Computed values

When W growth on W(110) by thermal ALD, half-cycle A: W(CH3)6, half-cycle B: O2 (doses: 10 Pa for 2 s then 100 Pa for 10 s, with 5 s purges) is calculated with a mean-field microkinetic model on r²SCAN+rVV10//rev-vdW-DF2 (worse than guessing on published processes) (remark: this model missed its lab check; the growth of metal is probably false, as such processes give oxides; the model has no sink for the precursor's carbon, so any that stays limits growth; saturation is unsure, as dense layers rebuild the surface; self-limited growth), the net W growth per cycle (300 °C) is 2.2 atoms/nm² and the net W growth per cycle (400 °C) is 2.2 atoms/nm².
When nitrogen at the oxygen position adjacent to yttrium at the titanium position in anatase titanium(IV) oxide in I41/amd, #141 (charge -1, spin 1/2, about C2v symmetry, nucleus: O with 3 Ti at 1.92 to 1.99 Å, 2.7 Å from the atom with the most spin, mean of 4 alike) is calculated with DD-PBE0 on HSE06 geometries (remark: this charge is never the stable one), the isotropic ¹⁷O hyperfine coupling a is -11.9 MHz, the axial ¹⁷O hyperfine coupling b (A∥ = a + 2b) is -6.87 MHz, the quadrupole coupling eQVzz/h of ¹⁷O is -0.92 MHz and the net spin on the atom (in its Voronoi cell) is 0.042 electrons.